Simulation summary

CoPt2Ni3 (space group Cm), (010) surface, 7.9 Å film by r²SCAN+rVV10 -> electron work function 4.74 eV
Li2PdBr6 (space group P-31m) by SevenNet-l3i5+D3(BJ) (machine-learned potential) -> ΔEf -1.04 eV per atom
VMn2As (space group Fm-3m) by r²SCAN -> bulk modulus K 259 GPa
Pt (space group P63/mmc), (10-10) surface plane, 9.5 Å film by r²SCAN -> average nearest-neighbor distance 2.709 Å, slab thickness d between the centres of the outermost atoms 7.090 Å, separation of the closest pair of atoms 2.709 Å
Rh2CuAl8 (space group C2/m), (010) surface plane, 13.6 Å film by r²SCAN -> surface energy γ 1.09 J/m^2
YScIrNi (space group F-43m) by GGA-PBEsol -> bulk modulus K 131 GPa
LaYIrGa, thin (010)-oriented layer, about 10 Å thick (on the ordered crystal's own axes) by r²SCAN -> electron work function 2.96 eV
Hf2IrSi2, thin (100)-oriented layer, about 8 Å thick (on the ordered crystal's own axes), with Co for the outermost Ir by GGA-PBEsol -> average nearest-neighbor distance 2.477 Å, vertical distance between the top and bottom atoms 5.907 Å, nearest-neighbor distance between a substituted site and the rest of the film 2.210 Å